DFT results

With r²SCAN+rVV10, we obtain for ZrTeS (space group P3m1, no. 156) a reflectance at 450 nm of 26 %, a reflectance at 550 nm of 39 %, a reflectance at 633 nm of 51 % and a reflectance at 650 nm of 53 %.